Relaxed structures from a DFT study of CHNC adsorbed on Co/Si-terminated CoSi2(110)

They can include metastable forms and reference structures, such as a clean host or a free molecule. Learned potentials proposed many of the starting structures, and made any amorphous part.

A slab (C2Co30HNSi60), relaxed in rev-vdW-DF2 with the first 54 atoms held:
94
Lattice="11.3475 0 0 -3.7825 10.6985 0 0 0 22.5" pbc="T T F"
Co 0 0 6
Si 6.935 0.446 6
Si 9.456 1.337 6
Co 5.043 1.783 6
Si 0.63 2.229 6
Si 3.152 3.12 6
Co -1.261 3.566 6
Si 5.674 4.012 6
Si 8.195 4.904 6
Co 3.783 5.349 6
Si -0.63 5.795 6
Si 1.891 6.687 6
Co -2.522 7.132 6
Si 4.413 7.578 6
Si 6.935 8.47 6
Co 2.522 8.915 6
Si -1.891 9.361 6
Si 0.63 10.253 6
Si 1.261 0.446 7.891
Co 8.195 0.892 7.891
Si 3.783 1.337 7.891
Si 6.304 2.229 7.891
Co 1.891 2.675 7.891
Si 8.826 3.12 7.891
Si 0 4.012 7.891
Co 6.935 4.458 7.891
Si 2.522 4.904 7.891
Si 5.043 5.795 7.891
Co 0.63 6.241 7.891
Si 7.565 6.687 7.891
Si -1.261 7.578 7.891
Co 5.674 8.024 7.891
Si 1.261 8.47 7.891
Si 3.782 9.361 7.891
Co -0.63 9.807 7.891
Si 6.304 10.253 7.891
Co 0 0 9.783
Si 6.935 0.446 9.783
Si 9.456 1.337 9.783
Co 5.043 1.783 9.783
Si 0.63 2.229 9.783
Si 3.152 3.12 9.783
Co -1.261 3.566 9.783
Si 5.674 4.012 9.783
Si 8.195 4.904 9.783
Co 3.783 5.349 9.783
Si -0.63 5.795 9.783
Si 1.891 6.687 9.783
Co -2.522 7.132 9.783
Si 4.413 7.578 9.783
Si 6.935 8.47 9.783
Co 2.522 8.915 9.783
Si -1.891 9.361 9.783
Si 0.63 10.253 9.783
Co 1.864 2.691 11.616
Co 0.61 6.218 11.608
Co -0.602 9.839 11.623
Si 1.273 0.455 11.671
Si 3.784 1.376 11.723
Si 6.268 2.225 11.714
Si 8.831 3.124 11.659
Si -0.04 4.003 11.735
Co 6.949 4.444 11.699
Si 2.518 4.912 11.692
Si 5.016 5.794 11.68
Si 7.589 6.709 11.668
Si -1.255 7.598 11.682
Co 5.68 8.01 11.691
Si 1.238 8.444 11.662
Si 3.77 9.328 11.672
Si 6.322 10.227 11.652
Co 8.161 0.886 11.78
Si 9.619 1.308 13.413
Co 0.052 0.012 13.534
Si 3.063 3.112 13.546
Si 5.596 4.109 13.487
Si 8.197 5.016 13.502
Si 4.316 7.559 13.485
Si 7.027 8.513 13.479
Co 2.448 8.859 13.511
Si -1.811 9.389 13.548
Si 6.853 0.32 13.577
Si 0.678 2.277 13.584
Co 3.74 5.353 13.579
Si -0.585 5.805 13.565
Si 1.8 6.64 13.561
Co -2.484 7.154 13.558
Si 0.592 10.279 13.581
Co 5.033 1.913 13.664
Co 9.985 3.562 13.674
C 8.632 2.951 14.726
C 6.574 1.563 14.983
N 7.608 2.457 15.152
H 6.13 1.217 15.925

A slab (C2Co30HNSi60), relaxed in rev-vdW-DF2 with the first 54 atoms held:
94
Lattice="11.3475 0 0 -3.7825 10.6985 0 0 0 22.5" pbc="T T F"
Co 0 0 6
Si 6.935 0.446 6
Si 9.456 1.337 6
Co 5.043 1.783 6
Si 0.63 2.229 6
Si 3.152 3.12 6
Co -1.261 3.566 6
Si 5.674 4.012 6
Si 8.195 4.904 6
Co 3.783 5.349 6
Si -0.63 5.795 6
Si 1.891 6.687 6
Co -2.522 7.132 6
Si 4.413 7.578 6
Si 6.935 8.47 6
Co 2.522 8.915 6
Si -1.891 9.361 6
Si 0.63 10.253 6
Si 1.261 0.446 7.891
Co 8.195 0.892 7.891
Si 3.783 1.337 7.891
Si 6.304 2.229 7.891
Co 1.891 2.675 7.891
Si 8.826 3.12 7.891
Si 0 4.012 7.891
Co 6.935 4.458 7.891
Si 2.522 4.904 7.891
Si 5.043 5.795 7.891
Co 0.63 6.241 7.891
Si 7.565 6.687 7.891
Si -1.261 7.578 7.891
Co 5.674 8.024 7.891
Si 1.261 8.47 7.891
Si 3.782 9.361 7.891
Co -0.63 9.807 7.891
Si 6.304 10.253 7.891
Co 0 0 9.783
Si 6.935 0.446 9.783
Si 9.456 1.337 9.783
Co 5.043 1.783 9.783
Si 0.63 2.229 9.783
Si 3.152 3.12 9.783
Co -1.261 3.566 9.783
Si 5.674 4.012 9.783
Si 8.195 4.904 9.783
Co 3.783 5.349 9.783
Si -0.63 5.795 9.783
Si 1.891 6.687 9.783
Co -2.522 7.132 9.783
Si 4.413 7.578 9.783
Si 6.935 8.47 9.783
Co 2.522 8.915 9.783
Si -1.891 9.361 9.783
Si 0.63 10.253 9.783
Co 1.874 2.681 11.634
Co 5.665 8.019 11.638
Co -0.609 9.806 11.627
Si 1.269 0.436 11.678
Co 8.199 0.879 11.67
Si 3.765 1.339 11.667
Si 6.3 2.217 11.719
Si 8.817 3.109 11.678
Si -0.018 4.002 11.676
Co 6.957 4.462 11.688
Si 2.52 4.907 11.686
Si 5.026 5.795 11.691
Co 0.606 6.23 11.666
Si 7.564 6.707 11.662
Si -1.273 7.582 11.686
Si 1.261 8.462 11.679
Si 3.771 9.356 11.714
Si 6.322 10.239 11.698
Co 4.931 1.804 13.525
Si 0.607 2.217 13.54
Si 5.599 4.014 13.47
Si -0.703 5.74 13.514
Si 1.864 6.674 13.525
Si 4.409 7.59 13.518
Si 6.935 8.461 13.513
Co 2.486 8.879 13.55
Si -1.821 9.332 13.54
Co -3.693 10.647 13.546
Si 6.877 0.456 13.566
Si 9.535 1.196 13.566
Si 3.066 3.139 13.556
Co 10.049 3.494 13.565
Co 3.749 5.358 13.579
Co 8.818 7.139 13.553
Si 0.622 10.248 13.58
Si 8.074 4.995 13.694
C 8.487 3.398 14.652
C 8.147 1.098 14.934
N 7.878 2.465 15.243
H 8.208 0.447 15.816

A slab (C2Co30HNSi60), relaxed in rev-vdW-DF2 with the first 54 atoms held:
94
Lattice="11.3475 0 0 -3.7825 10.6985 0 0 0 22.5" pbc="T T F"
Co 0 0 6
Si 6.935 0.446 6
Si 9.456 1.337 6
Co 5.043 1.783 6
Si 0.63 2.229 6
Si 3.152 3.12 6
Co -1.261 3.566 6
Si 5.674 4.012 6
Si 8.195 4.904 6
Co 3.783 5.349 6
Si -0.63 5.795 6
Si 1.891 6.687 6
Co -2.522 7.132 6
Si 4.413 7.578 6
Si 6.935 8.47 6
Co 2.522 8.915 6
Si -1.891 9.361 6
Si 0.63 10.253 6
Si 1.261 0.446 7.891
Co 8.195 0.892 7.891
Si 3.783 1.337 7.891
Si 6.304 2.229 7.891
Co 1.891 2.675 7.891
Si 8.826 3.12 7.891
Si 0 4.012 7.891
Co 6.935 4.458 7.891
Si 2.522 4.904 7.891
Si 5.043 5.795 7.891
Co 0.63 6.241 7.891
Si 7.565 6.687 7.891
Si -1.261 7.578 7.891
Co 5.674 8.024 7.891
Si 1.261 8.47 7.891
Si 3.782 9.361 7.891
Co -0.63 9.807 7.891
Si 6.304 10.253 7.891
Co 0 0 9.783
Si 6.935 0.446 9.783
Si 9.456 1.337 9.783
Co 5.043 1.783 9.783
Si 0.63 2.229 9.783
Si 3.152 3.12 9.783
Co -1.261 3.566 9.783
Si 5.674 4.012 9.783
Si 8.195 4.904 9.783
Co 3.783 5.349 9.783
Si -0.63 5.795 9.783
Si 1.891 6.687 9.783
Co -2.522 7.132 9.783
Si 4.413 7.578 9.783
Si 6.935 8.47 9.783
Co 2.522 8.915 9.783
Si -1.891 9.361 9.783
Si 0.63 10.253 9.783
Si 3.864 9.413 11.545
Co 8.19 0.908 11.602
Co 6.899 4.487 11.644
Co 5.668 8.035 11.619
Si 1.291 0.429 11.712
Si 3.801 1.335 11.727
Si 6.315 2.245 11.667
Co 1.919 2.677 11.661
Si 8.782 3.13 11.656
Si -0.005 3.96 11.668
Si 2.504 4.914 11.669
Si 5.003 5.833 11.699
Si 7.559 6.69 11.688
Si -1.309 7.585 11.708
Si 1.322 8.465 11.662
Co -0.586 9.779 11.706
Si 6.332 10.268 11.698
Co 0.579 6.232 11.775
Co 2.908 8.846 13.414
Co 5.114 1.861 13.529
Si 0.622 2.205 13.509
Si 3.209 3.237 13.54
Co 10.019 3.429 13.504
Si 6.952 8.447 13.543
Si 0.969 10.28 13.491
Si 7.05 0.445 13.64
Si 9.412 1.235 13.558
Si 5.596 4.146 13.559
Si 8.147 4.845 13.576
Si -0.723 5.557 13.554
Co 3.63 5.59 13.565
Co 8.791 7.118 13.592
Si -1.938 9.346 13.634
Co -3.777 10.69 13.57
Si 1.594 7.008 13.696
Si 4.758 7.588 13.774
C -0.197 9.136 14.384
N 0.141 7.863 14.628
C -0.937 6.901 14.791
H -1.273 6.752 15.828

A slab (C2Co30HNSi60), relaxed in rev-vdW-DF2 with the first 54 atoms held:
94
Lattice="11.3475 0 0 -3.7825 10.6985 0 0 0 22.5" pbc="T T F"
Co 0 0 6
Si 6.935 0.446 6
Si 9.456 1.337 6
Co 5.043 1.783 6
Si 0.63 2.229 6
Si 3.152 3.12 6
Co -1.261 3.566 6
Si 5.674 4.012 6
Si 8.195 4.904 6
Co 3.783 5.349 6
Si -0.63 5.795 6
Si 1.891 6.687 6
Co -2.522 7.132 6
Si 4.413 7.578 6
Si 6.935 8.47 6
Co 2.522 8.915 6
Si -1.891 9.361 6
Si 0.63 10.253 6
Si 1.261 0.446 7.891
Co 8.195 0.892 7.891
Si 3.783 1.337 7.891
Si 6.304 2.229 7.891
Co 1.891 2.675 7.891
Si 8.826 3.12 7.891
Si 0 4.012 7.891
Co 6.935 4.458 7.891
Si 2.522 4.904 7.891
Si 5.043 5.795 7.891
Co 0.63 6.241 7.891
Si 7.565 6.687 7.891
Si -1.261 7.578 7.891
Co 5.674 8.024 7.891
Si 1.261 8.47 7.891
Si 3.782 9.361 7.891
Co -0.63 9.807 7.891
Si 6.304 10.253 7.891
Co 0 0 9.783
Si 6.935 0.446 9.783
Si 9.456 1.337 9.783
Co 5.043 1.783 9.783
Si 0.63 2.229 9.783
Si 3.152 3.12 9.783
Co -1.261 3.566 9.783
Si 5.674 4.012 9.783
Si 8.195 4.904 9.783
Co 3.783 5.349 9.783
Si -0.63 5.795 9.783
Si 1.891 6.687 9.783
Co -2.522 7.132 9.783
Si 4.413 7.578 9.783
Si 6.935 8.47 9.783
Co 2.522 8.915 9.783
Si -1.891 9.361 9.783
Si 0.63 10.253 9.783
Co 8.178 0.903 11.598
Co 6.943 4.5 11.646
Co 5.674 8.019 11.628
Si 3.807 9.377 11.645
Si 1.245 0.433 11.683
Si 3.802 1.351 11.669
Si 6.291 2.255 11.692
Co 1.899 2.657 11.677
Si 8.789 3.117 11.651
Si -0.007 3.968 11.663
Si 2.527 4.889 11.669
Si 5.02 5.806 11.699
Co 0.6 6.21 11.737
Si 7.596 6.716 11.741
Si -1.273 7.582 11.696
Si 1.293 8.464 11.677
Co -0.6 9.796 11.693
Si 6.301 10.262 11.692
Si 0.558 2.209 13.48
Si 3.192 3.171 13.521
Co 9.999 3.467 13.496
Si 5.664 4.034 13.532
Si -0.763 5.618 13.509
Si 6.887 8.456 13.525
Si -1.934 9.452 13.518
Si 6.975 0.522 13.574
Si 9.361 1.268 13.562
Co 5.038 1.793 13.56
Si 8.151 4.933 13.592
Co 3.749 5.393 13.564
Si 1.889 6.741 13.56
Si 4.4 7.641 13.564
Co 2.573 9.018 13.56
Co 7.53 10.695 13.581
Co -2.459 7.275 13.663
Si 0.453 10.369 13.735
C 1.008 8.73 14.513
N 0.56 7.521 14.724
C -0.745 6.91 14.837
H -1.064 6.719 15.87
